Calculated properties

1. PtAg5 intermetallic in P-62m, (10-10)-oriented surface, thickness t = 12.8 Å: DFT (PBEsol) density of states within about 0.2 eV of the Fermi level 0.300 states/eV per atom
2. potassium platinum hydride K2PtH4 in P42/mnm, (1 0 0)-oriented surface, thickness t = 8.3 Å: hybrid DFT (HSE06) surface energy 0.22 J/m2
3. Ta3Si5C8 in P3m1: DFT (PBEsol) bulk modulus 212 GPa
4. cerium titanium oxide CeTi2O6 in P-31m, (11-20)-oriented surface, thickness t = 10.1 Å: r2SCAN+rVV10 electron affinity 5.42 eV
5. zirconium sulfide Zr5S2 in C2/c, (0 0 1)-oriented surface, thickness t = 9.6 Å: DFT (r2SCAN) work function 3.47 eV
6. tantalum niobium indium carbide TaNbInC in P-6m2, neutral interstitial Ta, relative to the pure elements, supercell of 32 atoms: DFT (r2SCAN) formation energy 6.70 eV
7. Co2PtCu5 in Cmmm: DFT-LDA density of states within about 0.4 eV of the Fermi level 0.966 states/eV per atom, spin polarisation near the Fermi level -65.51 %, largest spin moment on one atom 1.541 μB
8. zirconium gallium selenide Zr2GaSe4 in P2/m: BLYP density of states within about 0.4 eV of the Fermi level 0.354 states/eV per atom
9. HfTaS3Se in Pm, two-dimensional (2D) nanosheet, 1 layer thick: rVV10 cleavage energy 0.43 J/m2
10. La4RuIr intermetallic in Cmmm: PET-OMat-S (machine-learned potential) volume 33.1 Å³/atom
11. yttrium bismuth sulfide Y5Bi4S in I4/m, (1 1 0)-oriented surface, thickness t = 13.6 Å: DFT-LDA work function 4.19 eV
12. Ta5Fe intermetallic in P4/mmm, (1 1 0)-oriented surface, thickness t = 9.0 Å: SevenNet-l3i5 (machine-learned potential) surface energy 1.77 J/m2
13. MoCo3 in I4/mmm, neutral Mo vacancy, 32-atom cell: DFT (r2SCAN) mean outward shift of the defect site's first shell of neighbours -0.093 Å, largest shift of a host atom 0.104 Å
14. rubidium ytterbium oxide RbYbO2 in R-3m, N dopant on an O site, substitution level 1/14: MVS density of states within about 0.4 eV of the Fermi level 0.293 states/eV per atom
15. CuNiO2 in C2/m, (100) surface, 12.1 Å film: r2SCAN+rVV10 (remark: doubtful) ionization potential 4.99 eV
16. Ca2PtAl3 in R-3m, neutral C interstitial, 24-atom cell, from the pure elements: DFT (r2SCAN) formation energy 2.19 eV
17. Mn2CoAl intermetallic in F-43m, Au dopant on a Co site, doped with 12.5% gold: hybrid DFT (HSE06) (remark: doubtful: the moment doesn't fit the electron count, so bands are partly filled on this k-mesh) theoretical gap between filled and empty levels 0.000 eV, net spin moment of the cell 66.75 μB, largest spin moment on one atom 3.859 μB
18. SrMg2In9 in P4/mmm, neutral In vacancy (site 1 of 4), 24-atom cell, from the pure elements: vdW-DF3-opt1 (remark: doubtful: it includes the strain energy of another functional's geometry) formation energy 0.47 eV
19. Mg2LaPd2 in I4/mmm, (100) surface, 4.1 Å film: hybrid DFT (HSE06) density of states within about 0.2 eV of the Fermi level 0.337 states/eV per atom
20. titanium tungsten boride TiWB2 in Pmc21, (0 1 0)-oriented surface, thickness t = 4.5 Å: DFT (PBEsol) work function 4.46 eV
21. yttrium indium sulfide Y3InS in Cmcm, P dopant on a S site, substitution level 1/6: DFT (PBEsol) substitution energy 1.09 eV
22. Tl2Cu2GeTe4 in Fmm2, neutral Tl-on-Te antisite (site 2 of 2), 36-atom cell, from the pure elements: r2SCAN+SOC (remark: doubtful: it includes the strain energy of another functional's geometry) formation energy 1.21 eV
23. CaC4O4 (calcium squarate) in I41/amd, neutral C-site vacancy (3-fold site), 36-site supercell: vdW-DF theoretical widest gap near the Fermi level 1.529 eV, theoretical gap between filled and empty levels 1.529 eV
24. Sr6Au9Ag3Al10Cd2 in P2, far pair: r2SCAN+SOC density of states within about 0.4 eV of the Fermi level 0.442 states/eV per atom
25. Mg4PbP2As2 in P4/mmm, neutral interstitial Pb, relative to the pure elements, supercell of 36 atoms: DFT (PBEsol) formation energy 1.94 eV
26. AgCu5Zn4 intermetallic in P4/mmm, (1 1 0)-oriented surface, thickness t = 8.3 Å: DFT (r2SCAN) (remark: doubtful: the cells may differ in a second way, such as a distortion that only some of them made, so their differences needn't come from the stated change) work function 4.51 eV
27. Co4NiIn5 intermetallic in P4/mmm: HSE12 theoretical band gap 0.00 eV
28. ScSbO4 in P21/c: DFT (PBEsol) theoretical band gap 2.24 eV
29. alpha-Sr2VO4 in I4/mmm, Gd dopant on a vanadium site, substitution level 1/5: BEEF-vdW (remark: doubtful: it includes the strain energy of another functional's geometry) substitution energy -0.44 eV
30. Ni2CuAl4 intermetallic in R3m, (11-20)-oriented surface, thickness t = 6.9 Å: DFT (PBEsol) surface energy 1.50 J/m2
31. LaIrNi2 intermetallic in R3m: DFT (r2SCAN) lattice constant a 4.232 Å, lattice constant c 14.58 Å
32. lanthanum silver cadmium phosphide LaAgCdP2 in P3m1, Co dopant on an Ag site, substitution level 1/9: DFT (r2SCAN) lattice constant a 4.287 Å, lattice constant c 7.032 Å, mean distance from the doped site to its 7 nearest neighbours 2.837 Å, change in volume per atom -0.698 %